First-principles data

At the rev-vdW-DF2 on r2SCAN+rVV10 geometries level, one CH4 molecule in As2Se3 (amorphous) (bottleneck of one cell, d(center–nearest atom) = 2.43 Å in the unperturbed host, guest–host d_min = 2.44 Å for H···Se) (remark: not checked against measurements; a learned potential made the glass; a lower path may be missing) shows a permeation barrier (highest point on the lowest-barrier path through the glass, relative to the free gas) of 0.76 eV and a migration energy Em (deepest site to the peak of the lowest-barrier path across the glass) of 0.92 eV.